{"formula": "SnS2(0001) [P-3m1] on AgAlTe2(101) [I-42d]", "xc": "r2SCAN+rVV10", "work of interfacial separation [J m⁻²]": 0.173, "smallest cross-interface atomic separation [Å]": 3.50, "potential step due to the interface dipole [eV]": 0.137}
{"formula": "ZnPdF6(01-12) [R-3] on an Al2O3(01-12) [R-3c] substrate", "xc": "r2SCAN+rVV10 with HSE06 band edges", "band offset VBM(ZnPdF6) − VBM(Al2O3) [eV]": -0.599, "band offset CBM(ZnPdF6) − CBM(Al2O3) [eV]": -4.89}
{"formula": "MgF2(110) [P4_2/mnm] on a MgAl2C2(0001) [P-3m1] substrate", "xc": "r2SCAN+rVV10 with HSE06 band edges", "band offset VBM(MgF2) − VBM(MgAl2C2) [eV]": -7.40, "band offset CBM(MgF2) − CBM(MgAl2C2) [eV]": -0.291}
{"formula": "GaP(110) [F-43m] on La2Si2O7(011) [P2_1/c]", "xc": "r2SCAN+rVV10", "work of interfacial separation [J m⁻²]": 0.836, "smallest cross-interface atomic separation [Å]": 1.96, "potential step due to the interface dipole [eV]": 2.87}
{"formula": "Ba2ZnN2(001) [I4/mmm] on a Cu3NbSe4(100) [P-43m] substrate", "xc": "r2SCAN+rVV10 with HSE06 band edges", "band offset VBM(Ba2ZnN2) − VBM(Cu3NbSe4) [eV]": 1.38, "band offset CBM(Ba2ZnN2) − CBM(Cu3NbSe4) [eV]": 0.420}
{"formula": "Ge/Si0.6875Ge0.1875Sn0.125 heterojunction, coherently strained to (110)-oriented Si0.1875Ge0.8125", "xc": "HSE06+SOC", "band offset CBM(Si0.6875Ge0.1875Sn0.125) − CBM(Ge) [eV]": -0.238, "band offset VBM(Ge) − VBM(Si0.6875Ge0.1875Sn0.125) [eV]": 0.396, "calculated energy gap of Ge [eV]": 0.662, "calculated energy gap of Si0.6875Ge0.1875Sn0.125 [eV]": 0.821}
{"formula": "monolayer TeO2 stacked on monolayer ZrNBr", "xc": "r2SCAN+rVV10", "areal binding energy [meV Å⁻²]": 14.1, "vertical distance between the layers [Å]": 3.14, "interface dipole barrier [eV]": 0.0258}
{"formula": "Fm-3m SrCl2(110) on Pmn21 AgCd2GaS4(100)", "xc": "r2SCAN+rVV10 with HSE06 band edges", "band offset VBM(SrCl2) − VBM(AgCd2GaS4) [eV]": -1.77, "band offset CBM(SrCl2) − CBM(AgCd2GaS4) [eV]": 2.65}
{"formula": "Fm-3m CaF2(111) on R-3m RbHoO2(10-11), fit 3", "xc": "r2SCAN+rVV10", "work of interfacial separation [J m⁻²]": 0.568, "smallest cross-interface atomic separation [Å]": 2.29, "potential step due to the interface dipole [eV]": 2.38}
{"formula": "P63/mmc Co(0001) on F-43m AlSb(111)A, fit 3", "xc": "r2SCAN+rVV10 with HSE06 band edges", "remark": "this method failed a lab check: a barrier's change between two metals on one substrate", "electron Schottky barrier [eV]": 0.793, "hole Schottky barrier [eV]": 0.761}
{"formula": "KMgF3(100) [Pm-3m] on a SrZrO3(100) [Pm-3m] substrate", "xc": "r2SCAN+rVV10 with HSE06 band edges", "band offset VBM(KMgF3) − VBM(SrZrO3) [eV]": -3.73, "band offset CBM(KMgF3) − CBM(SrZrO3) [eV]": 1.22}
{"formula": "interface between Re and AlGaAs2(001)", "xc": "r2SCAN with HSE06 band edges", "remark": "this method failed a lab check: a barrier's change between two contacts on one III–V crystal; this method failed a lab check: a barrier's change between two nitrides or other such compounds on Si or Ge", "electron Schottky barrier [eV]": 1.05, "hole Schottky barrier [eV]": 0.693}
{"formula": "BaSiF6(11-20) [R-3m] on a Cs2SnCl6(111) [Fm-3m] substrate", "xc": "r2SCAN+rVV10 with HSE06 band edges", "band offset VBM(BaSiF6) − VBM(Cs2SnCl6) [eV]": -2.10, "band offset CBM(BaSiF6) − CBM(Cs2SnCl6) [eV]": 4.29}
{"formula": "CuI(110) [F-43m] on RuP2(101) [Pnnm], fit 2", "xc": "r2SCAN+rVV10", "work of interfacial separation [J m⁻²]": 0.921, "smallest cross-interface atomic separation [Å]": 2.22, "potential step due to the interface dipole [eV]": -0.352}
{"formula": "SrSi4N6", "sg": "Cm", "xc": "r²SCAN", "net magnetization [μ_B/atom]": 0.00}
{"formula": "Cu2GeTe3(010) [Imm2] on ZnTe(110) [F-43m]", "xc": "r2SCAN+rVV10", "smallest cross-interface atomic separation [Å]": 2.56, "potential step due to the interface dipole [eV]": -0.387}
{"formula": "ZrRu(100) [Pm-3m] on HfO2(11-1) [P2_1/c]", "xc": "r2SCAN+rVV10", "remark": "this method failed a lab check: work of separation", "work of interfacial separation [J m⁻²]": 2.27}
{"formula": "LiBr(110) [Fm-3m] on CuAlSe2(110) [I-42d]", "xc": "r2SCAN+rVV10", "work of interfacial separation [J m⁻²]": 0.675, "smallest cross-interface atomic separation [Å]": 2.44, "potential step due to the interface dipole [eV]": -1.04}
{"formula": "P4/nmm PbClF(001) on Fm-3m CaS(100)", "xc": "r2SCAN+rVV10", "work of interfacial separation [J m⁻²]": 0.693, "smallest cross-interface atomic separation [Å]": 2.75, "potential step due to the interface dipole [eV]": 1.01}
{"formula": "P63/mmc Ti(0001) on Pm-3m CsBr(110)", "xc": "r2SCAN+rVV10", "remark": "this method failed a lab check: work of separation", "work of interfacial separation [J m⁻²]": 0.648}
{"formula": "P-3m1 MgCl2(0001) on R-3c Al2O3(0001)", "xc": "r2SCAN+rVV10 with HSE06 band edges", "band offset VBM(MgCl2) − VBM(Al2O3) [eV]": -1.92, "band offset CBM(MgCl2) − CBM(Al2O3) [eV]": -3.12}
{"formula": "GaF3(10-14) [R-3c] on P2O5(100) [Pnma]", "xc": "r2SCAN+rVV10", "work of interfacial separation [J m⁻²]": 0.625, "smallest cross-interface atomic separation [Å]": 1.97, "potential step due to the interface dipole [eV]": 1.35}
{"formula": "WB(112) [I4_1/amd] on Ni3P(100) [I-4]", "xc": "r2SCAN+rVV10", "work of interfacial separation [J m⁻²]": 4.43, "smallest cross-interface atomic separation [Å]": 1.98, "contact potential difference V_CPD [eV]": -0.00542}
{"formula": "ML arsenene on a TaN(110) electrode", "xc": "r2SCAN+rVV10 with HSE06 band edges", "remark": "the sheet didn't stay whole; this method failed a lab check: a barrier's change between two contacts, against spectra", "electron Schottky barrier [eV]": 1.16, "hole Schottky barrier [eV]": 0.947}
{"formula": "ZnMnO2", "sg": "Pmc2_1", "xc": "r²SCAN", "maximum local magnetic moment [Bohr magnetons]": 3.92, "magnetic polarization J [T]": 0.00, "energy by which FM order is favored over the best competing order [meV per magnetic atom]": -129}
{"formula": "In0.5Ga0.5As/In0.25Al0.3125Ga0.4375As on In0.375Ga0.625As(001)", "xc": "HSE06+SOC", "band offset CBM(In0.25Al0.3125Ga0.4375As) − CBM(In0.5Ga0.5As) [eV]": 0.398, "band offset VBM(In0.5Ga0.5As) − VBM(In0.25Al0.3125Ga0.4375As) [eV]": 0.162, "calculated energy gap of In0.5Ga0.5As [eV]": 0.708, "calculated energy gap of In0.25Al0.3125Ga0.4375As [eV]": 1.27}
{"formula": "ZrO2(001) [P4_2/nmc] on a Cr2O3(0001) [R-3c] substrate", "xc": "r2SCAN+rVV10 with HSE06 band edges", "band offset VBM(ZrO2) − VBM(Cr2O3) [eV]": -1.97, "band offset CBM(ZrO2) − CBM(Cr2O3) [eV]": -0.826}
{"formula": "Fm-3m KCl(100) on Pn-3m Cu2O(110), fit 3", "xc": "r2SCAN+rVV10 with HSE06 band edges", "band offset VBM(KCl) − VBM(Cu2O) [eV]": -2.82, "band offset CBM(KCl) − CBM(Cu2O) [eV]": 1.82}
{"formula": "Fe in Cu at 600 K", "xc": "r²SCAN", "free energy of grain boundary segregation [eV]": -0.144, "minimum segregation energy [eV]": -0.138, "solute-induced volume change ΔV per solute atom [Å3]": 1.30}
{"formula": "CuAlO2(01-12) [R-3m] on CsPbBr3(010) [Pnma]", "xc": "r2SCAN+rVV10", "work of interfacial separation [J m⁻²]": 0.638, "smallest cross-interface atomic separation [Å]": 2.60, "potential step due to the interface dipole [eV]": -0.490}
{"formula": "AlAs(110) [F-43m] on BaTiO3(11-20) [R3m], fit 2", "xc": "r2SCAN+rVV10", "work of interfacial separation [J m⁻²]": 0.981, "smallest cross-interface atomic separation [Å]": 1.74, "potential step due to the interface dipole [eV]": 0.431}
{"formula": "interface between RhSi and Si(001)", "xc": "r2SCAN with HSE06 band edges", "electron Schottky barrier [eV]": 0.662, "hole Schottky barrier [eV]": 0.457, "lab value": "RhSi on Si: Schottky barrier for electrons = 0.75 eV (n-type Si), Schottky barrier for holes = 0.33 eV (p-type)"}